transition-state theory on rev-vdW-DF2//r2SCAN+rVV10 run on amorphous SiO2 with 4.1 OH per nm², reaction Ru(tmm)(CO)3 → Ru(tmm)(CO)2* + CO (Ru(tmm)(CO)3 = tricarbonyl(trimethylenemethane)ruthenium) at a full inhibitor layer of HCOOH (bound by HCOOH + OH* → CHO2* + H2O; 4.1 per nm²), less one molecule per cell,, 1.45 nm² cell, gas at 10 Pa (remark: not checked against measurements; one patch of a glass that a learned potential made; the slab has a lower form; with estimated vibrations) finished: lg(r_net / s⁻¹) per site, competing pathways excluded, T = 150 °C = -19.0, lg(r_net / s⁻¹) per site, competing pathways excluded, T = 250 °C = -15.7, lg(r_net / s⁻¹) per site, competing pathways excluded, T = 350 °C = -13.5
transition-state theory on optB88-vdW//r2SCAN+rVV10 run on Cu (111), bare, reaction [C4H4N]* + HfCl4 → Cl* + [C4H4N]HfCl3* at a full inhibitor layer of pyrrole (bound by pyrrole → C4H4N* + ½ H2; 4.0 per nm²), surface cell area 1.48 nm², p = 10 Pa (remark: not checked against measurements; an unconfirmed saddle; with estimated vibrations) finished: lg(r_net / s⁻¹) per site, competing pathways excluded, T = 150 °C = 4.2, lg(r_net / s⁻¹) per site, competing pathways excluded, T = 250 °C = 4.1, lg(r_net / s⁻¹) per site, competing pathways excluded, T = 350 °C = 2.6
r²SCAN run on am-InGaZnO4, O atom (bonded to 1 In and 2 Ga; 3.46 Å from the defect) at interstitial H (charge -1; as H on metal; nearest metals Zn at 1.7 Å, Ga at 1.9 Å, In at 3.0 Å, In at 3.3 Å and Zn at 3.4 Å) (remark: not checked against measurements; a learned potential made the glass; usually not the lowest form at this charge; without the cell's charged background, about 0.2 eV higher per unit of positive charge; with the core hole its sign may differ) finished: initial-state O 1s core-level binding energy shift relative to the O average in the defect-free film = -0.24 eV, initial-state chemical shift of the O 1s XPS binding energy from the same atom's defect-free value = 0.04 eV
RPBE//rev-vdW-DF2 run on reaction Ru(EtCp)(dmpd)* → Ru(CH3C(CH)CHC(CH2)CH3)(EtCp)* + H* on Ru(0001) precovered with 1.3 (EtCp) per nm², 1.59 nm² cell, dmpd: 2,4-dimethylpentadienyl (remark: the barrier may be too high, as the path starts above the reactants' lowest state) finished: ΔE_a,app (covered − clean), with gas-phase reference states = 0.96 eV
r2SCAN + Landauer transport run on Σ5 (001) twist grain boundary in fcc Al (remark: this method missed its lab check) finished: ASR (area-specific resistance) = 0.282 fΩ m², average reflection probability R = 29.3 %, areal Landauer conductance = 1.037 ×10¹⁵ S/m²
rev-vdW-DF2 run on the reaction TiCl4* + Al* → TiCl3* + AlCl* on Al-terminated Al3Ti(110) finished: TS Ti···Cl distance (bond cleavage) = 2.98 Å, d(Cl–Al) at the transition state for the incipient bond = 2.45 Å, ν‡ (magnitude of the imaginary frequency, fixed slab) = 97 cm^-1, net adsorbate charge at the transition state from Bader analysis = -1.60 e, zero-point energy correction to the forward activation energy = -0.02 eV
G0W0@r2SCAN + r2SCAN relaxation energies run on HfO2 (Pca21), interstitial Ru (remark: a lower state may be missing; less sure for a partly filled d or f shell; the host's gap may be too narrow; not converged with the cell's size; not checked against measurements) finished: triple donor level (3+/2+) above E_v = 1.86 eV, transition level (2+/0) above E_v = 3.73 eV, transition level (0/2-) above E_v = 4.85 eV
RPBE//rev-vdW-DF2 run on the reaction C2* → 2 C* on Al/Rh-terminated RhAl(110) (remark: only an estimate, as no saddle converged) finished: forward barrier E_a,fwd, referenced to the adsorbed reactant = 3.08 eV
rev-vdW-DF2//r2SCAN+rVV10 run on W (110), bare, reaction Mo(cht)(CO)3 → C10H7MoO3* + H* (by C-H scission; Mo(cht)(CO)3 = tricarbonyl(cycloheptatriene)molybdenum) at a full inhibitor layer of 3-hexyne (bound by hexyne → C6H9* + ½ H2; 3.4 per nm²), less one molecule per cell,, cell footprint 1.48 nm² (remark: not checked against measurements; other bonds change too; the top may be a constrained point on the way into the layer) finished: energy of the transition state with respect to the separated reactants = 0.82 eV, E_TS(inhibited) − E_TS(uninhibited), each at its best site = 6.07 eV
r2SCAN+rVV10 run on pseudomorphically strained Ru thin film on an adsorbate-free TiC(100) substrate, film thickness of 2 monolayers finished: work function Φ = 4.69 eV, shortest bond from the contact layer to a substrate C atom = 2.01 Å, Bader partial charge per atom in the first layer = 0.00 e, magnitude of the Hirshfeld spin moment per top-layer atom = 1.33 μB, d-band center of the topmost atomic layer (E_F = 0) = -1.45 eV
ωB97M-V//ωB97X-D3(BJ) run on gaseous Ta(NtBu)(NMe2)3, name: (tert-butylimido)tris(dimethylamido)tantalum (remark: not checked against measurements) finished: vertical ionization energy = 7.42 eV, adiabatic ionization potential = 7.10 eV
transition-state theory on rev-vdW-DF2//r2SCAN+rVV10 (no better than guessing on published processes) run on bare Ru(0001) versus hydroxylated monoclinic ZrO2(-111), with 4.5 bridging OH per nm², initial uptake of tricarbonyl(1,3-cyclohexadiene)ruthenium with no inhibitor, precursor at 10 Pa (remark: this method missed its lab check on sticking probabilities; first steps on ideal surfaces, not a film's selectivity; the limits are for a further step that takes 1 s or no time; this approach missed its lab check on selectivity; uptake on Ru(0001) may be too high) finished: lower limit of log10 of the uptake-rate ratio Ru(0001)/ZrO2 at 150 °C = 11.1, lower limit of log10 of the uptake-rate ratio Ru(0001)/ZrO2 at 250 °C = 10.4, lower limit of log10 of the uptake-rate ratio Ru(0001)/ZrO2 at 350 °C = 9.8, upper bound on log10 of the uptake-rate ratio, Ru(0001) to ZrO2, at 150 °C = 14.4, upper bound on log10 of the uptake-rate ratio, Ru(0001) to ZrO2, at 250 °C = 12.7, upper bound on log10 of the uptake-rate ratio, Ru(0001) to ZrO2, at 350 °C = 11.5
optB88-vdW//rev-vdW-DF2 run on the reaction cyclo[C(CHCH3)CHCHCHCH]* + O* → cyclo[C(CHCH2)CHCHCHCH]* + OH* on Co(0001) (remark: the same calculation in rev-vdW-DF2 missed its lab check) finished: E_TS − E_IS, with the reactants adsorbed separately as the initial state = 1.15 eV
PBEsol + Landauer transport run on IrAl(110)/TiN(111)/IrAl(110) sandwich with CsCl-type IrAl and 7 atomic planes of N-terminated rock-salt TiN, films in order from the bottom, supercell of 6/10/6 surface cells, strained ≤ 1.3% to match, close-packed rows of each film at 19° then 19° to those of the film below (remark: the same calculation in r2SCAN missed its lab check on sharp joins of pure metals; an idealized interface) finished: ASR (area-specific resistance) = 7.69 fΩ m², average reflection probability R = 71.0 %, areal Landauer conductance = 0.09232 ×10¹⁵ S/m²
HSE run on β-Si3N4 (P63/m), Ti on Si's site next to interstitial H, charge -2, spin 1/2, about Cs symmetry, nucleus: Ti with 1 H at 1.78 Å and 4 N at 1.93 to 2.07 Å, part of the defect and with the most spin (remark: transition-metal guests' couplings missed their lab check; much of the isotropic part may be the PAW potential's error; the orbital term is left out, and may be large) finished: ⁴⁷Ti hyperfine matrix eigenvalue with the smallest absolute value = 23.3 MHz, principal value of A(⁴⁷Ti) with the second-largest magnitude = 24.0 MHz, ⁴⁷Ti principal hyperfine coupling constant (largest in magnitude) = 70.3 MHz, a_iso^core(⁴⁷Ti) = 53.6 MHz
B3LYP-D4/C-PCM run on intermediate in the aqueous cleavage of the Si-C bond of Si(OH)3-CH2SiH3 (a cluster model of SiC or SiCO) by water (helped by ethylenediamine), 3 further explicit waters, etchant at 1 mol/L, associative path; at this point: adduct finished: Si–C(leaving group) distance = 1.896 Å
r2SCAN+rVV10 run on Hf0.5Zr0.5O2 (polar orthorhombic Pca2₁) doped with Ca on 3.12% of the cation sublattice and charge-balanced by vacancies on 1.56% of O sites, film orientation (001), biaxial strain -2%, one Zr16Hf15CaO63 SQS, switching path: uniform, polar ↔ spacer layer swap finished: average displacement of the anions with respect to the cations = 0.563 Å, path-averaged effective charge of an anion = -2.04 e
r²SCAN run on amorphous InGaZnO_x (In/Ga/Zn molar ratio 3/1/1), O atom (bonded to 1 In, 1 Ga and 2 Zn; 2.85 Å from the defect) at an O vacancy (charge 0; the missing O was bonded to 3 In and 1 Ga; nearest metals Ga at 1.6 Å, In at 1.8 Å, In at 2.4 Å, In at 2.7 Å and In at 3.4 Å) (remark: such values missed their lab check; a learned potential made the glass) finished: ¹⁷O quadrupolar coupling constant C_Q = -2.43 MHz, electric-field-gradient (EFG) asymmetry η = 0.10
r2SCAN + Landauer transport run on Σ5 (210)[001] symmetric tilt grain boundary of Cu3Au-type Al3Sc with substitutional P on Al sites, segregant areal density 2.68 nm^-2 (remark: this method missed its lab check on pure metals' clean boundaries; may not be converged) finished: excess specific resistance relative to the clean boundary = 0.5 fΩ m², ASR (area-specific resistance) = 2.04 fΩ m², average reflection probability R = 54.0 %, areal Landauer conductance = 0.2648 ×10¹⁵ S/m²
r2SCAN+rVV10 run on one Al atom on free-standing monolayer 1H-WS2 with two S vacancies, one in each face and as close as they can be, where it lands (remark: this method missed its lab check) finished: atom–sheet distance, measured from the sheet's mid-plane = 2.10 Å
r2SCAN on r2SCAN+rVV10 geometries run on bare NiSi(010), in the setting Pnma, whose b is the shortest axis, S atom (bonded to 2 C, and to Si of the surface) of intact adsorbed thiophene, coverage 0.89 per nm² (remark: the thin slab distorts; the surface is metastable, as it has a lower form) finished: atoms-in-molecules (AIM) charge on S in the ground state = -0.08 e, final-state Bader charge of S, including the core-hole charge = -0.15 e, ΔN_Bader of the adsorbate (core-hole state minus ground state, overestimates charge transfer) = 0.71
LDA run on 5-layer stack of MoS2 in AbA CaC BcB AbA BaB stacking, site order: bottom to top, uppercase = anion (remark: not checked against measurements) finished: computed VBM–CBM gap = 0.73 eV
LAK on r2SCAN geometries run on amorphous In-Zn oxide (In:Zn = 5:1), O atom (bonded to 3 In; 1.76 Å from the defect) at an O vacancy (charge +2; the missing O was bonded to 4 In; nearest metals In at 2.3 Å, In at 2.5 Å, In at 2.6 Å, In at 2.7 Å and Zn at 3.2 Å) (remark: such values missed their lab check; a learned potential made the glass) finished: ¹⁷O quadrupolar coupling constant C_Q = 5.39 MHz
ωB97X-D3(BJ) run on gaseous TaO2(OH), name: hydroxodioxotantalum finished: Hirshfeld partial charge on tantalum = 1.03 e, partial charge (Hirshfeld) per terminal O on the central Ta = -0.44 e, total Hirshfeld charge on the hydroxido ligand = -0.16 e